DFT results

With r2SCAN+rVV10, we obtain for strontium calcium arsenide (SrCa8As6) (No. 148) a first-neighbor distance r(Ca–As) of 2.86 Å and a first-neighbor distance r(Sr–As) of 3.27 Å.
With r²SCAN, we obtain for thallium nickel uranium sulfide (TlNiUS3) (No. 63) a first-neighbor distance r(Ni–S) of 2.26 Å, a first-neighbor distance r(U–S) of 2.67 Å and a first-neighbor distance r(Tl–S) of 3.27 Å.